Simulation summary

[r²SCAN+U+rVV10] TlCaFeCl5 in C2/c: mean Bader effective charge QB of Tl = 0.79 e, mean Bader effective charge QB of Ca = 1.60 e, mean Bader effective charge QB of Fe = 1.34 e, mean Bader effective charge QB of Cl = -0.75 e
[r2SCAN] tetragonal TaPd6Cu in P4/mmm, No. 123: mean Bader effective charge QB of Ta = 1.66 e, mean Bader effective charge QB of Pd = -0.32 e, mean Bader effective charge QB of Cu = 0.26 e